When a van der Waals heterostructure of monolayer SnS2 on polar monolayer Al2Se3 (α-In2Se3 structure) (1×1 overlayer on a 1×1 polar substrate strained to fit, tetrahedral side up, substrate P↑ (toward SnS2)) is calculated with optB86b-vdW (remark: not checked against measurements; rough, as the gap is nearly or fully closed), the electrostatic potential jump across the slab, top minus bottom vacuum is 0.948 V.
When a SnS2/CuBiP2S6 heterostructure (monolayer on polar monolayer) (commensurate √3×√3/1×1 stack, 30° relative rotation, matching strain applied to the polar layer, its dipole moment directed towards SnS2, which faces its copper side) is calculated with HSE06-D3(BJ) on r2SCAN+rVV10 geometries (remark: not checked against measurements), the electrostatic potential jump across the slab, top minus bottom vacuum is 0.325 V.
When a van der Waals heterostructure of monolayer SnSe2 on polar monolayer In2Te3 (α-In2Se3 structure) (commensurate 2×2/√3×√3 heterobilayer, twist angle 30°, strain applied to the polar layer, whose dipole points at SnSe2 on its 4-fold coordinated face) is calculated with rev-vdW-DF2 (remark: not checked against measurements; rough, as the gap is nearly or fully closed), the electrostatic potential jump across the slab, top minus bottom vacuum is 0.322 V.
We ran HSE06 on r2SCAN+rVV10 geometries on 2D TaOClI (NbOI2 prototype), Cl top / I bottom (structure relaxed starting from a polar configuration) (remark: not checked against measurements; it has no polar well) and found that its electrostatic potential jump across the slab, top minus bottom vacuum is -1.039 V.